First-principles data

r²SCAN gives AcGe2 [Cmmm] a ΔEf of -0.7 eV atom⁻¹.